Relaxed structures from a DFT study of Re on Al's site in YAl3N4 (Cm)

They can include metastable forms and reference structures, such as a clean host or a free molecule. Learned potentials proposed many of the starting structures, and made any amorphous part.

A periodic cell (Al53N72ReY18, charge +3, atomic moments summing to 0.9 μB), relaxed in r2SCAN with forces of up to 0.12 eV/Å left:
144
Lattice="-6.4205 -3.2708 -10.0826 -5.9223 -11.4476 0.0128 -11.8446 6.5415 0.0256" pbc="T T T"
Y -24.138 -8.159 -10.033
Y -18.193 -3.285 -10.029
N -12.192 -6.533 -8.765
N -12.195 -3.283 -8.759
N -12.206 0.004 -8.753
N -12.175 -13.043 -8.724
N -12.193 -9.787 -8.733
N -18.134 -8.174 -8.713
N -18.119 -4.922 -8.692
N -18.125 -1.599 -8.717
N -18.102 1.608 -8.71
N -15.456 -9.804 -8.622
N -21.38 -8.172 -8.604
N -9.505 -8.186 -8.57
N -15.449 -6.543 -8.636
N -21.363 -4.901 -8.582
N -9.495 -4.892 -8.577
N -15.468 -3.268 -8.631
N -9.524 -1.623 -8.621
N -15.435 -0.003 -8.613
Al -16.348 1.618 -8.115
Al -10.501 -9.816 -7.97
Al -16.422 -8.171 -7.99
Al -22.294 -6.521 -8.048
Al -10.514 -6.548 -7.991
Al -16.405 -4.917 -7.976
Al -10.516 -3.251 -7.99
Al -16.408 -1.627 -7.984
Al -10.512 0.019 -8.013
Al -7.76 -4.976 -7.666
Al -7.779 -1.531 -7.706
Al -13.697 -9.779 -7.646
Al -19.596 -8.17 -7.595
Al -13.679 -6.535 -7.643
Al -19.593 -4.904 -7.589
Al -13.688 -3.277 -7.649
Al -19.585 -1.652 -7.585
Al -13.665 -0.011 -7.625
N -13.563 -4.901 -6.661
N -7.571 -3.23 -6.735
N -13.562 -1.649 -6.657
N -13.58 -11.419 -6.635
N -13.566 -8.166 -6.647
N -19.522 -6.538 -6.591
N -7.623 -6.537 -6.606
N -19.464 -3.268 -6.602
N -13.594 1.63 -6.634
N -11.098 0.004 -6.16
N -11.052 -9.817 -6.106
N -17.004 -8.176 -6.123
N -11.086 -6.544 -6.147
N -16.972 -4.914 -6.108
N -11.043 -3.269 -6.133
N -16.962 -1.634 -6.098
N -5.232 -1.632 -6.147
N -17.055 1.664 -6.127
Al -12.013 -11.361 -5.576
Al -11.965 -8.172 -5.611
Al -17.871 -6.535 -5.601
Al -11.957 -4.901 -5.626
Al -17.85 -3.292 -5.582
Re -6.028 -3.316 -5.567
Al -11.951 -1.641 -5.627
Al -11.956 1.635 -5.635
Al -6.077 -6.665 -5.538
Y -9.116 -3.277 -5.055
Y -9.2 0.028 -5.069
Y -9.112 -9.831 -5.014
Y -15.07 -8.171 -5.039
Y -9.194 -6.57 -5.05
Y -15.039 -4.922 -5.027
Y -3.249 -1.65 -5.027
Y -15.015 -1.649 -5.013
Y -15.041 1.611 -5.004
N -6.616 -3.265 -3.83
N -8.956 -11.483 -3.674
N -8.973 -8.18 -3.686
N -14.896 -6.557 -3.68
N -9.038 -4.922 -3.721
N -14.908 -3.283 -3.677
N -9.053 -1.626 -3.738
N -14.878 0.005 -3.663
N -8.97 1.635 -3.705
N -14.754 3.245 -3.715
N -12.224 -8.183 -3.574
N -18.105 -6.529 -3.551
N -6.303 -6.538 -3.562
N -12.252 -4.913 -3.585
N -12.255 -1.645 -3.585
N -6.312 -0.014 -3.577
N -12.186 1.611 -3.581
N -18.153 -3.271 -3.547
Al -13.196 -6.553 -2.95
Al -7.397 -1.526 -2.961
Al -7.279 1.657 -2.957
Al -13.032 3.265 -3.019
Al -7.281 -8.204 -2.935
Al -7.384 -5.019 -2.94
Al -19.088 -4.913 -2.915
Al -13.203 -3.283 -2.944
Al -13.165 -0.012 -2.925
Al -10.467 -8.181 -2.582
Al -16.358 -6.536 -2.563
Al -10.515 -4.912 -2.593
Al -16.382 -3.273 -2.57
Al -10.512 -1.644 -2.599
Al -4.513 -0.009 -2.576
Al -10.437 1.617 -2.582
Al -16.343 -0.005 -2.541
Al -3.751 -3.285 -2.148
N -10.33 -9.822 -1.599
N -10.354 -6.543 -1.605
N -16.263 -4.904 -1.581
N -10.357 -3.276 -1.62
N -16.241 -1.637 -1.58
N -4.329 -1.617 -1.553
N -10.343 -0.016 -1.613
N -10.377 3.261 -1.589
N -4.325 -4.947 -1.541
N -7.838 -8.163 -1.077
N -13.782 -6.556 -1.081
N -7.853 -4.909 -1.109
N -13.756 -3.284 -1.073
N -7.857 -1.639 -1.123
N -1.871 0.034 -1.067
N -7.855 1.632 -1.097
N -13.892 3.268 -1.102
N -13.703 -0.037 -1.038
Al -8.722 -9.79 -0.57
Al -8.752 -6.544 -0.564
Al -14.636 -4.909 -0.596
Al -8.752 -3.273 -0.589
Al -14.625 -1.657 -0.556
Al -8.739 0.002 -0.578
Al -8.741 3.261 -0.584
Al -2.773 -1.515 -0.463
Al -14.612 1.506 -0.416
Y -5.902 -8.145 -0.012
Y -11.854 -6.531 0.006
Y -5.921 -4.892 -0.023
Y -11.832 -3.27 0.019
Y -5.928 -1.64 -0.037
Y -5.925 1.641 -0.012
Y -11.908 3.263 -0.021

A periodic cell (Al26N36ReY9, atomic moments summing to 1.7 μB), relaxed in r2SCAN with forces of up to 0.13 eV/Å left:
72
Lattice="0 -9.8123 0 9.1326 0 5.0285 -8.6343 -4.9061 5.0669" pbc="T T T"
Y -0.019 -9.817 0.017
N 0.184 -8.135 1.298
N 0.138 -4.916 1.347
N 0.182 -1.693 1.296
Al 1.871 -8.155 2.037
Al 1.867 -1.672 2.037
Al 1.846 -4.913 2.083
Al -1.305 -8.146 2.403
Al -1.374 -4.916 2.426
Al -1.306 -1.682 2.404
N -1.178 -9.82 3.234
N 4.682 -8.178 3.442
N -1.247 -6.529 3.435
N 4.716 -4.915 3.425
N -1.249 -3.302 3.433
N 4.679 -1.653 3.441
N 1.207 -8.075 3.906
N 1.202 -1.747 3.908
N -4.536 -9.82 4.021
N -4.639 -6.536 3.96
N 1.275 -4.91 3.957
N -4.64 -3.287 3.959
Al -5.47 -11.444 4.498
Al -5.468 -8.196 4.498
Al 6.3 -8.18 4.477
Al 0.343 -6.485 4.476
Al -5.531 -4.912 4.475
Al 6.312 -4.914 4.458
Al 0.34 -3.341 4.476
Al 6.297 -1.648 4.477
Re 0.586 -9.817 4.671
Y -2.532 -9.821 4.997
Y 3.217 -4.917 5.031
Y 3.152 -11.395 5.052
Y 3.156 -8.243 5.051
Y -2.727 -6.548 5.055
Y -2.728 -3.282 5.055
N -2.556 -11.444 6.389
N -2.555 -8.199 6.39
N 3.347 -6.566 6.368
N -2.576 -4.915 6.412
N 3.346 -3.265 6.367
N -5.8 -11.444 6.529
N 3.506 -9.822 6.458
N -5.801 -8.194 6.529
N 6.059 -8.153 6.487
N 0.097 -6.544 6.528
N -5.825 -4.914 6.537
N 6.003 -4.914 6.475
N 0.097 -3.283 6.529
N 6.06 -1.674 6.487
N 0.18 -9.819 6.685
Al 5.055 -6.557 7.11
Al 5.054 -3.27 7.109
Al -0.887 -11.497 7.176
Al 5.183 -9.82 7.154
Al -0.886 -8.145 7.176
Al -0.878 -4.914 7.164
Al -4.041 -11.444 7.509
Al 2.012 -9.82 7.539
Al -4.041 -8.199 7.508
Al 1.899 -6.551 7.51
Al -4.055 -4.915 7.531
Al 1.898 -3.28 7.509
N 2.063 -11.457 8.493
N 2.065 -8.184 8.495
N 1.984 -4.915 8.494
N -1.437 -11.462 9.014
N -1.439 -8.177 9.016
N -1.451 -4.914 9.021
Y 0.521 -11.431 10.05
Y 0.52 -8.214 10.05

A periodic cell (Al26N36ReY9, atomic moments summing to 1.7 μB), relaxed in r2SCAN with forces of up to 0.18 eV/Å left:
72
Lattice="0 -9.8123 0 9.1326 0 5.0285 -8.6343 -4.9061 5.0669" pbc="T T T"
N 0.18 -8.107 1.24
N 0.182 -1.669 1.246
N 0.14 -4.89 1.289
Al 1.847 -8.149 2.032
Al 1.85 -1.627 2.034
Al 1.835 -4.889 2.066
Al -1.261 -8.112 2.397
Al -1.358 -4.89 2.389
Al -1.262 -1.665 2.399
N -1.242 -9.793 3.241
N -1.225 -6.49 3.404
N 4.691 -4.891 3.413
N -1.222 -3.289 3.405
N 4.647 -8.159 3.463
N 4.651 -1.623 3.46
N 1.199 -8.08 3.836
N 1.201 -1.692 3.844
N -4.706 -9.795 3.945
N 7.167 -9.794 3.947
N 1.288 -4.886 3.937
N -4.599 -6.494 3.96
N -4.598 -3.284 3.959
Al 0.368 -6.488 4.426
Al 6.292 -4.889 4.434
Al 0.369 -3.288 4.43
Al 6.278 -8.154 4.472
Al -5.515 -4.889 4.473
Al 6.28 -1.623 4.47
Al -5.458 -11.52 4.589
Al -5.459 -8.071 4.589
Re 0.354 -9.802 4.804
Y 3.08 -11.363 5.034
Y -2.672 -9.8 4.98
Y 3.068 -8.236 5.034
Y -2.682 -6.501 5.039
Y 3.218 -4.89 5.036
Y -2.682 -3.275 5.037
N -2.643 -11.43 6.359
N 3.664 -9.799 6.354
N -2.64 -8.165 6.358
N 3.357 -6.564 6.354
N -2.582 -4.889 6.424
N 3.359 -3.221 6.356
N -5.81 -11.431 6.533
N -5.809 -8.159 6.532
N 6.118 -8.108 6.482
N 0.086 -6.527 6.521
N -5.823 -4.889 6.508
N 6.002 -4.89 6.454
N 0.086 -3.25 6.522
N 6.119 -1.67 6.48
N -0.104 -9.794 6.609
Al 5.328 -9.795 7.049
Al -0.965 -11.487 7.143
Al -0.963 -8.102 7.143
Al 5.07 -6.541 7.093
Al 5.072 -3.239 7.093
Al -0.879 -4.889 7.16
Al -4.081 -11.438 7.523
Al -4.079 -8.156 7.521
Al 1.906 -6.535 7.493
Al -4.07 -4.89 7.532
Al 1.907 -3.248 7.493
Al 2.69 -9.796 7.858
N 2.132 -11.452 8.509
N 2.13 -8.142 8.511
N 2.006 -4.891 8.466
N -1.474 -11.441 8.984
N -1.472 -8.148 8.984
Y 0.508 -11.407 9.985
Y 0.507 -8.182 9.99
Y 0.48 -14.701 10.07

A periodic cell (Al26N36ReY9, charge -1, atomic moments summing to 0.9 μB), relaxed in r2SCAN with forces of up to 0.21 eV/Å left:
72
Lattice="0 -9.8123 0 9.1326 0 5.0285 -8.6343 -4.9061 5.0669" pbc="T T T"
N 0.169 -8.114 1.254
N 0.129 -4.896 1.336
N 0.171 -1.677 1.251
Al 1.839 -8.139 2.046
Al 1.839 -1.647 2.048
Al 1.837 -4.892 2.079
Al -1.277 -8.139 2.413
Al -1.375 -4.895 2.422
Al -1.275 -1.651 2.413
N -1.182 -9.802 3.233
N 4.656 -8.16 3.447
N -1.25 -6.507 3.426
N 4.691 -4.894 3.428
N -1.251 -3.285 3.426
N 4.656 -1.625 3.448
N 1.234 -8.041 3.853
N 1.263 -4.89 3.948
N 1.227 -1.74 3.854
N -4.522 -9.8 4.023
N 7.158 -9.798 3.951
N -4.633 -6.516 3.961
N 7.161 -6.543 3.961
N -4.634 -3.269 3.96
N 7.159 -3.242 3.963
Al 0.36 -6.498 4.434
Al 0.359 -3.287 4.437
Al -5.46 -11.421 4.508
Al -5.46 -8.178 4.509
Al 6.267 -8.164 4.493
Al -5.531 -4.893 4.484
Al 6.285 -4.894 4.463
Al 6.267 -1.621 4.493
Re 0.509 -9.797 4.889
Y -2.721 -13.061 5.05
Y 3.103 -11.376 5.047
Y -2.502 -9.799 5.006
Y 9.102 -9.798 5.017
Y 3.107 -8.231 5.049
Y 3.193 -4.896 5.031
Y -2.721 -6.537 5.051
N -2.59 -11.428 6.404
N -2.593 -8.17 6.405
N 3.343 -6.548 6.365
N -2.594 -4.892 6.404
N 3.342 -3.245 6.365
N -5.815 -11.422 6.517
N 3.521 -9.805 6.455
N -5.814 -8.177 6.517
N 6.064 -8.135 6.496
N 0.083 -6.524 6.544
N -5.833 -4.893 6.518
N 5.994 -4.895 6.478
N 0.084 -3.263 6.543
N 6.065 -1.654 6.495
N 0.124 -9.797 6.808
Al 5.052 -6.548 7.108
Al 5.053 -3.241 7.106
Al -0.925 -11.497 7.192
Al 5.193 -9.801 7.153
Al -0.928 -8.1 7.193
Al -0.895 -4.893 7.161
Al -4.077 -11.429 7.51
Al 2.042 -9.801 7.541
Al -4.077 -8.171 7.51
Al 1.899 -6.537 7.511
Al -4.078 -4.894 7.527
Al 1.9 -3.254 7.512
N 2.078 -11.437 8.499
N 2.079 -8.165 8.5
N 1.991 -4.896 8.484
Y 0.506 -11.403 10.027
Y 0.504 -8.202 10.027

A periodic cell (Al26N36ReY9, charge +4), relaxed in HSE06 with forces of up to 0.20 eV/Å left:
72
Lattice="0 -9.8123 0 9.1326 0 5.0285 -8.6343 -4.9061 5.0669" pbc="T T T"
N 0.184 -8.158 1.349
N 0.149 -4.907 1.312
N 0.182 -1.656 1.347
Al 1.921 -8.187 1.935
Al 1.919 -1.626 1.933
Al 1.838 -4.906 2.085
Al -1.333 -8.04 2.366
Al -1.333 -4.909 2.416
Al -1.334 -1.775 2.366
N -1.202 -9.813 3.374
N 4.707 -4.909 3.429
N 4.679 -8.173 3.461
N -1.189 -6.526 3.459
N -1.189 -3.291 3.458
N 4.677 -1.644 3.46
N -4.741 -9.811 3.911
N 1.165 -11.345 3.974
N 1.16 -8.278 3.98
N -4.612 -6.511 3.967
N 1.313 -4.904 3.98
N -4.613 -3.3 3.967
Re 0.306 -9.816 4.443
Al 6.315 -8.173 4.445
Al -5.52 -4.906 4.441
Al 6.319 -4.905 4.437
Al 6.314 -1.637 4.445
Al 0.334 -6.424 4.548
Al 0.333 -3.387 4.548
Al -5.482 -11.554 4.578
Al -5.484 -8.07 4.578
Y -2.781 -9.815 5.036
Y 9.119 -9.813 5.034
Y -2.719 -6.5 5.05
Y 3.196 -8.164 5.054
Y 3.263 -4.905 5.064
Y -2.719 -3.314 5.05
Y 3.196 -1.646 5.055
N -0.243 -9.817 6.15
N 3.502 -9.812 6.317
N -2.645 -11.452 6.351
N -2.645 -8.176 6.35
N 3.37 -6.561 6.383
N -2.549 -4.907 6.43
N 3.37 -3.25 6.384
N 6.087 -8.153 6.503
N 0.098 -6.554 6.512
N -5.794 -4.906 6.516
N 6.036 -4.905 6.487
N 0.099 -3.259 6.512
N 6.086 -1.657 6.503
N -5.808 -11.456 6.555
N -5.808 -8.169 6.554
Al 5.206 -9.812 7.032
Al -0.988 -11.566 7.135
Al -0.991 -8.056 7.136
Al 5.071 -6.527 7.126
Al 5.072 -3.284 7.127
Al -0.863 -4.906 7.179
Al -4.058 -11.448 7.54
Al -4.06 -8.182 7.539
Al 1.91 -6.549 7.516
Al -4.016 -4.908 7.545
Al 1.91 -3.267 7.515
Al 2.665 -9.813 7.915
N 2.085 -11.467 8.524
N 2.085 -8.16 8.523
N 1.979 -4.907 8.485
N -1.425 -11.448 8.971
N -1.428 -8.172 8.973
N -1.435 -4.904 9.027
Y 0.516 -11.436 10.042
Y 0.515 -8.192 10.041

A periodic cell (Al26N36ReY9, charge +3, net moment 1 μB), relaxed in HSE06:
72
Lattice="0 -9.8123 0 9.1326 0 5.0285 -8.6343 -4.9061 5.0669" pbc="T T T"
N 0.166 -8.146 1.315
N 0.148 -4.895 1.308
N 0.171 -1.647 1.334
Al 1.871 -8.178 2.001
Al 1.895 -1.621 1.968
Al 1.835 -4.903 2.086
Al -1.32 -8.074 2.388
Al -1.331 -4.901 2.418
Al -1.326 -1.723 2.393
N -1.202 -9.784 3.373
N -1.201 -6.515 3.44
N 4.701 -4.903 3.426
N 4.68 -8.172 3.461
N -1.182 -3.277 3.453
N 4.689 -1.638 3.451
N 1.215 -11.378 3.95
N -4.747 -9.814 3.922
N 1.198 -8.215 3.948
N -4.612 -6.512 3.973
N 1.311 -4.909 3.975
N -4.609 -3.303 3.974
Al 6.313 -8.173 4.449
Al 6.313 -4.902 4.433
Al 6.321 -1.635 4.438
Re 0.347 -9.85 4.507
Al 0.356 -6.479 4.5
Al -5.523 -4.907 4.458
Al 0.352 -3.377 4.533
Al -5.486 -11.561 4.598
Al -5.485 -8.07 4.59
Y -2.769 -9.811 5.023
Y 9.125 -9.805 5.025
Y -2.706 -6.5 5.041
Y -2.705 -3.303 5.044
Y 3.182 -8.19 5.05
Y 3.252 -4.921 5.062
Y 3.218 -1.657 5.054
N -0.258 -9.804 6.209
N 3.509 -9.832 6.331
N -2.659 -8.17 6.343
N -2.65 -11.45 6.351
N 3.371 -6.575 6.384
N -2.558 -4.901 6.423
N 3.373 -3.268 6.387
N 6.083 -8.155 6.496
N 0.09 -6.556 6.505
N -5.813 -4.899 6.522
N 6.033 -4.905 6.483
N 0.096 -3.26 6.511
N 6.085 -1.658 6.499
N -5.819 -11.457 6.562
N -5.818 -8.162 6.557
Al 5.216 -9.812 7.035
Al -0.986 -11.549 7.13
Al -0.992 -8.076 7.119
Al 5.075 -6.538 7.126
Al 5.076 -3.286 7.129
Al -0.866 -4.91 7.165
Al -4.068 -11.449 7.535
Al -4.067 -8.175 7.53
Al 1.905 -6.556 7.508
Al -4.032 -4.901 7.534
Al 1.91 -3.272 7.515
Al 2.668 -9.821 7.922
N 2.09 -11.478 8.531
N 2.087 -8.164 8.529
N 1.986 -4.915 8.479
N -1.434 -11.446 8.968
N -1.432 -8.174 8.964
N -1.432 -4.904 9.018
Y 0.509 -11.426 10.038
Y 0.508 -8.179 10.041

A periodic cell (Al26N36ReY9, charge +2, net moment 2 μB), relaxed in HSE06 with forces of up to 0.14 eV/Å left:
72
Lattice="0 -9.8123 0 9.1326 0 5.0285 -8.6343 -4.9061 5.0669" pbc="T T T"
N 0.17 -8.131 1.296
N 0.147 -4.89 1.299
N 0.17 -1.649 1.296
Al 1.865 -8.157 2.014
Al 1.865 -1.621 2.014
Al 1.837 -4.889 2.076
Al -1.302 -8.091 2.396
Al -1.342 -4.891 2.402
Al -1.303 -1.691 2.396
N -1.185 -9.797 3.348
N -1.213 -6.504 3.425
N 4.696 -4.891 3.422
N -1.213 -3.278 3.425
N 4.68 -8.157 3.451
N 4.68 -1.626 3.451
N -4.737 -9.794 3.923
N 1.204 -8.135 3.923
N 1.206 -1.641 3.924
N -4.604 -6.493 3.967
N 1.306 -4.887 3.956
N -4.604 -3.284 3.967
Al 6.312 -8.156 4.441
Al 6.308 -4.889 4.427
Al 6.313 -1.62 4.442
Al 0.357 -6.454 4.476
Al -5.518 -4.889 4.46
Al 0.356 -3.322 4.478
Al -5.48 -11.538 4.591
Re 0.393 -9.794 4.553
Al -5.48 -8.052 4.592
Y 3.168 -11.415 5.036
Y -2.751 -9.795 5
Y 3.169 -8.172 5.035
Y -2.697 -6.488 5.041
Y -2.697 -3.294 5.042
Y 3.241 -4.892 5.053
N -2.649 -11.428 6.338
N -0.192 -9.796 6.287
N 3.535 -9.795 6.332
N -2.649 -8.165 6.339
N 3.369 -6.551 6.37
N -2.565 -4.891 6.422
N 3.369 -3.229 6.369
N 6.095 -8.134 6.489
N 0.089 -6.537 6.503
N -5.821 -4.889 6.525
N 6.024 -4.888 6.466
N 0.089 -3.243 6.504
N 6.093 -1.643 6.489
N -5.815 -11.441 6.551
N -5.816 -8.15 6.551
Al 5.232 -9.795 7.024
Al -0.972 -11.504 7.113
Al -0.973 -8.085 7.115
Al 5.075 -6.523 7.112
Al 5.075 -3.254 7.112
Al -0.865 -4.889 7.157
Al -4.065 -11.433 7.524
Al -4.066 -8.162 7.524
Al 1.906 -6.535 7.499
Al -4.043 -4.892 7.529
Al 1.906 -3.247 7.497
Al 2.67 -9.797 7.905
N 2.097 -11.454 8.524
N 2.097 -8.14 8.525
N 1.995 -4.891 8.468
N -1.431 -14.699 9.014
N -1.438 -11.428 8.959
N -1.439 -8.159 8.961
Y 0.506 -11.412 10.025
Y 0.505 -8.178 10.026
Y 0.499 -14.704 10.084

A periodic cell (Al26N36ReY9, net moment 2 μB), relaxed in HSE06:
72
Lattice="0 -9.8123 0 9.1326 0 5.0285 -8.6343 -4.9061 5.0669" pbc="T T T"
Y -0.043 -9.812 0.096
N 0.131 -4.906 1.324
N 0.172 -8.136 1.387
N 0.171 -1.674 1.386
Al 1.887 -8.161 2.08
Al 1.833 -4.905 2.079
Al 1.885 -1.647 2.079
Al -3.733 -9.813 2.195
Al -1.434 -8.106 2.328
Al -1.434 -1.709 2.327
Al -1.35 -4.908 2.442
N -1.855 -9.813 2.876
N 4.692 -8.164 3.402
N -1.236 -6.547 3.443
N 4.731 -4.907 3.431
N -1.236 -3.267 3.442
N 4.691 -1.648 3.4
N 1.246 -4.903 3.949
N 1.311 -8.141 4.007
N -4.639 -6.521 3.967
N -4.64 -3.288 3.967
N 1.307 -1.664 4.008
N -4.552 -9.81 4.126
Al 6.312 -8.141 4.423
Al 6.312 -1.668 4.422
Al -5.459 -11.433 4.521
Al -5.46 -8.189 4.521
Al 0.357 -6.509 4.489
Al -5.545 -4.905 4.492
Al 6.334 -4.904 4.458
Al 0.355 -3.299 4.49
Re 0.802 -9.809 4.822
Y -2.486 -9.812 4.977
Y 3.191 -4.909 4.996
Y -8.594 -11.45 5.051
Y -8.594 -8.172 5.051
Y -2.727 -6.539 5.054
Y -2.728 -3.273 5.052
Y 3.351 -11.399 5.162
Y 3.354 -8.228 5.165
N 5.979 -8.004 6.346
N 5.98 -1.809 6.345
N -2.547 -11.435 6.373
N -2.546 -8.191 6.374
N 3.312 -6.496 6.385
N -2.56 -4.906 6.395
N 3.312 -3.319 6.384
N 0.101 -6.537 6.528
N -5.825 -4.905 6.546
N 6.025 -4.906 6.494
N 0.101 -3.275 6.528
N -5.819 -11.446 6.556
N 0.171 -9.813 6.642
N 3.647 -9.817 6.553
N -5.819 -8.177 6.557
Al 5.034 -6.492 7.1
Al 5.034 -3.319 7.099
Al -0.883 -11.503 7.169
Al -0.883 -8.12 7.169
Al -0.868 -4.905 7.167
Al -4.035 -11.427 7.49
Al -4.035 -8.2 7.491
Al 1.882 -6.528 7.53
Al -4.042 -4.906 7.512
Al 1.881 -3.288 7.53
Al 2.128 -9.815 7.589
N 2.062 -11.456 8.51
N 2.062 -8.173 8.509
N 1.942 -4.908 8.551
N -1.391 -11.436 8.994
N -1.391 -8.183 8.995
N -1.433 -4.904 9.022

A periodic cell (Al26N36ReY9, charge -2), relaxed in HSE06:
72
Lattice="0 -9.8123 0 9.1326 0 5.0285 -8.6343 -4.9061 5.0669" pbc="T T T"
Y -0.035 -9.812 0.091
N 0.121 -4.907 1.306
N 0.17 -8.118 1.352
N 0.172 -1.693 1.352
Al 1.866 -8.15 2.121
Al 1.821 -4.905 2.071
Al 1.865 -1.659 2.122
Al -3.706 -9.812 2.245
Al -1.419 -8.097 2.316
Al -1.418 -1.716 2.315
Al -1.348 -4.907 2.438
N -1.82 -9.813 2.858
N 4.69 -8.167 3.403
N -1.242 -6.546 3.438
N 4.719 -4.907 3.437
N -1.241 -3.268 3.436
N 4.689 -1.644 3.401
N 1.219 -4.903 3.936
N 7.197 -9.811 3.963
N 1.365 -8.088 3.99
N -4.638 -6.519 3.967
N -4.639 -3.29 3.966
N 1.365 -1.72 3.993
N -4.443 -9.811 4.172
Al 6.298 -8.141 4.44
Al 6.296 -1.669 4.439
Al -5.438 -11.396 4.488
Al -5.439 -8.226 4.489
Al 0.374 -6.547 4.465
Al -5.552 -4.905 4.496
Al 6.322 -4.905 4.468
Al 0.374 -3.263 4.465
Re 0.89 -9.81 4.939
Y -2.728 -13.081 5.048
Y -2.295 -9.812 5.018
Y 3.158 -4.908 4.984
Y -2.728 -6.544 5.051
Y 3.329 -11.368 5.177
Y 3.329 -8.258 5.178
N -2.582 -11.451 6.379
N -2.582 -8.176 6.381
N 6.005 -7.986 6.36
N 3.319 -6.482 6.383
N -2.574 -4.905 6.396
N 3.32 -3.334 6.382
N 6.005 -1.826 6.359
N -5.832 -11.437 6.547
N -5.831 -8.187 6.547
N 0.083 -6.54 6.542
N -5.839 -4.905 6.539
N 6.025 -4.906 6.498
N 0.083 -3.271 6.541
N 3.716 -9.815 6.601
N 0.006 -9.812 6.755
Al 5.034 -6.492 7.097
Al 5.034 -3.319 7.096
Al -0.913 -11.48 7.186
Al -0.914 -8.143 7.187
Al -0.877 -4.905 7.167
Al 2.01 -9.812 7.398
Al -4.063 -11.43 7.486
Al -4.063 -8.196 7.486
Al 1.884 -6.543 7.518
Al -4.066 -4.906 7.517
Al 1.884 -3.27 7.517
N 2.083 -11.438 8.48
N 2.083 -8.187 8.483
N 1.94 -4.907 8.543
N -1.413 -11.443 9.016
N -1.415 -8.177 9.016
Y 0.556 -11.438 10.035
Y 0.554 -8.187 10.036

A periodic cell (Al26N36ReY9, charge -4, net moment 2 μB), relaxed in HSE06 with forces of up to 0.11 eV/Å left:
72
Lattice="0 -9.8123 0 9.1326 0 5.0285 -8.6343 -4.9061 5.0669" pbc="T T T"
Y -0.035 -9.813 0.048
N 0.16 -8.105 1.283
N 0.117 -4.907 1.263
N 0.163 -1.708 1.284
Al 1.809 -4.906 2.05
Al 1.86 -8.137 2.078
Al 1.862 -1.675 2.079
Al -3.714 -9.812 2.249
Al -1.403 -8.102 2.297
Al -1.403 -1.712 2.296
Al -1.338 -4.906 2.415
N -1.794 -9.813 2.844
N 4.661 -8.178 3.405
N -1.241 -6.541 3.401
N 4.681 -4.907 3.44
N -1.241 -3.271 3.4
N 4.66 -1.634 3.403
N 1.41 -8.032 3.873
N 1.185 -4.903 3.914
N 1.415 -1.78 3.875
N 7.167 -9.812 3.975
N 7.157 -6.563 3.971
N -4.605 -6.52 3.959
N -4.605 -3.292 3.96
N 7.155 -3.247 3.971
N -4.41 -9.813 4.151
Al 0.384 -6.604 4.429
Al 0.386 -3.206 4.431
Al -5.417 -11.388 4.48
Al -5.417 -8.237 4.483
Al 6.258 -8.151 4.458
Al -5.526 -4.906 4.485
Al 6.294 -4.906 4.459
Al 6.257 -1.661 4.457
Y -2.692 -13.068 5.044
Y -2.209 -9.812 5.033
Re 0.764 -9.813 5.043
Y -2.692 -6.559 5.045
Y 3.109 -4.909 4.972
Y 3.247 -11.355 5.159
Y 3.243 -8.274 5.157
N -2.609 -11.453 6.392
N -2.61 -8.174 6.393
N 6.002 -7.996 6.377
N 3.318 -6.484 6.369
N -2.588 -4.907 6.388
N 3.318 -3.334 6.369
N 6.001 -1.818 6.376
N -5.823 -11.424 6.505
N -5.82 -8.202 6.503
N -5.834 -4.906 6.488
N 6.016 -4.907 6.492
N 3.711 -9.813 6.586
N 0.073 -6.514 6.587
N 0.073 -3.297 6.588
N -0.063 -9.811 7.039
Al 5.031 -6.501 7.086
Al 5.032 -3.313 7.086
Al -0.921 -11.469 7.186
Al -0.922 -8.154 7.187
Al -0.892 -4.906 7.178
Al 1.956 -9.813 7.36
Al -4.085 -11.435 7.485
Al -4.085 -8.191 7.485
Al 1.883 -6.551 7.509
Al -4.088 -4.906 7.504
Al 1.882 -3.263 7.508
N 2.117 -11.452 8.485
N 2.117 -8.175 8.488
N 1.971 -4.907 8.531
Y 0.529 -11.424 9.967
Y 0.527 -8.201 9.968

A periodic cell (Al26N36ReY9, charge -3, net moment 3 μB), relaxed in HSE06 with forces of up to 0.19 eV/Å left:
72
Lattice="0 -9.8123 0 9.1326 0 5.0285 -8.6343 -4.9061 5.0669" pbc="T T T"
Y -0.039 -9.811 0.052
N 0.156 -8.113 1.299
N 0.119 -4.907 1.269
N 0.158 -1.699 1.296
Al 1.859 -8.141 2.084
Al 1.813 -4.904 2.054
Al 1.863 -1.667 2.077
Al -3.74 -9.812 2.214
Al -1.416 -8.105 2.299
Al -1.416 -1.71 2.295
Al -1.339 -4.907 2.418
N -1.821 -9.814 2.831
N 4.663 -8.176 3.404
N -1.243 -6.545 3.403
N 4.684 -4.905 3.443
N -1.242 -3.268 3.4
N 4.663 -1.633 3.401
N 1.409 -8.047 3.889
N 1.191 -4.899 3.913
N 1.413 -1.757 3.88
N 7.172 -9.811 3.965
N 7.174 -6.555 3.95
N -4.604 -6.521 3.961
N -4.602 -3.291 3.963
N 7.17 -3.252 3.954
N -4.461 -9.813 4.119
Al 6.268 -8.147 4.442
Al 0.386 -6.594 4.426
Al 0.385 -3.208 4.429
Al 6.266 -1.662 4.442
Al -5.421 -11.41 4.505
Al -5.421 -8.217 4.504
Al -5.519 -4.906 4.495
Al 6.299 -4.905 4.456
Y -2.685 -13.067 5.048
Y -2.312 -9.812 4.993
Y -2.688 -6.556 5.049
Y 3.114 -4.91 4.973
Y 3.252 -11.388 5.141
Re 0.674 -9.842 5.056
Y 3.246 -8.246 5.135
N -2.596 -11.437 6.392
N -2.595 -8.188 6.393
N 5.978 -8.007 6.362
N 3.316 -6.492 6.368
N -2.576 -4.905 6.387
N 3.315 -3.331 6.371
N 5.975 -1.807 6.361
N -5.819 -11.429 6.512
N -5.817 -8.195 6.507
N -5.832 -4.904 6.496
N 6.016 -4.908 6.488
N 3.648 -9.815 6.552
N 0.089 -6.521 6.573
N 0.089 -3.293 6.576
N 0.048 -9.802 7.007
Al 5.032 -6.5 7.087
Al 5.032 -3.316 7.088
Al -0.896 -11.465 7.162
Al -0.901 -8.152 7.17
Al -0.879 -4.906 7.171
Al -4.076 -11.431 7.488
Al 2.035 -9.818 7.494
Al -4.075 -8.193 7.487
Al 1.887 -6.538 7.519
Al -4.077 -4.905 7.497
Al 1.884 -3.279 7.518
N 2.115 -11.464 8.505
N 2.115 -8.168 8.503
N 1.976 -4.909 8.54
Y 0.522 -11.433 9.992
Y 0.521 -8.193 9.99
